HgSnCl6 (space group P312) by r2SCAN+rVV10 => heat of formation -1.02 eV per atom
BiSCl (bismuth sulfochloride) (space group P2₁/m) by a fit to the RPA's screening (on r2SCAN's bands) => screening wave vector 1.21 Å⁻¹
In2O3: In2O3 with 2 F and 1 H added, in charge state −1, structure 496e74 by DFT (r2SCAN) => energy change from the start -0.07 eV
ScCI (space group C2/m) by r2SCAN+rVV10 => average volume per atom 21.5 Å³/atom
Ra₂LaTaO₆ (space group I4/m) by DFT (r2SCAN) => volumetric mass density 8.60 g cm⁻³, cohesive energy 6.51 eV per atom
La₂RhIr (space group Fm3̄m), nonmagnetic calculation by r2SCAN+rVV10 => volumetric mass density 10.52 g cm⁻³, cohesive energy 6.11 eV per atom, density of states at the Fermi energy 0.433 per eV per atom
IrSn₂ (C₁) with Sn richness of 0.2 by Quantum ESPRESSO (PBE, unrelaxed) => average surface energy γ_avg 0.726 J/m^2, area fraction of the dominant facets 70.4 %, Φ_avg 4.39 eV
NV⁻ center in diamond under (+2, −2, 0)% strain by VASP (PBE) => zero-field splitting D 2944 MHz, a_iso(¹³C) at C1 86.1 MHz, dipolar coupling constant b for ¹³C on site C1 26.9 MHz
HfN gate on 2.1 nm HfO₂ with a 0.5 nm SiO₂ interfacial layer, 3 N in the oxygen plane and 4 Mo in the plane of contact by Tsu-Esaki tunnelling with the PBEsol/HSE06 barrier and PBEsol band mass => log10 of the gate leakage current density -4.02 A/cm²
BaOsO5 (space group R32) by hybrid DFT (HSE06) => theoretical Eg 3.17 eV
SrWS₄(110) surface (space group I4̄2m) by r2SCAN+rVV10 => ionisation potential from a semi-local functional 5.95 eV, χ (semilocal DFT) 4.93 eV
BaPdZn (space group P63/mmc) by DFT (r2SCAN) => magnetic moment per atom 0.00 Bohr magnetons per atom
TmGaO₃ (space group P3̄c1) by DFT (r2SCAN) (remark: 4f levels left out) => theoretical Eg 3.42 eV
TlBiCl₆ (space group C2/m) by G₀W₀@r2SCAN => theoretical QP gap at the G0W0 level 3.11 eV
ThIrGe₃(100) surface (space group Cmmm) by r2SCAN+rVV10 => vacuum work function 5.09 eV
K₃Bi₄Te₈(011̄2) surface (space group R3̄m), another cut of the same face by DFT (r2SCAN) => γ_surf 0.18 J/m^2